First-principles data

When interstitial N in Ti5Si3 [P63/mcm] (under 1 bar each of NH3 and H2, if no compound forms) is calculated with PBEsol on rescaled r2SCAN geometries (remark: not checked against measurements; beyond the dilute limit, so only a formal value), the log10 of the solubility in N atoms per host atom (100 °C) is 43.1, the log10 of the solubility in N atoms per host atom (400 °C) is 24.1 and the log10 of the solubility in N atoms per host atom (800 °C) is 15.5.

When N at a vacancy trap site in Ag [Fm-3m, no. 225] (exposed to N2 gas at 1 bar, equilibrium vacancy population, compound formation suppressed) is calculated with PBEsol on rescaled r2SCAN geometries (remark: not checked against measurements; a site further from the vacancy may bind it more), the log10 of the solubility in N atoms per host atom (100 °C) is -53.3, the log10 of the solubility in N atoms per host atom (400 °C) is -31.0 and the log10 of the solubility in N atoms per host atom (800 °C) is -20.5.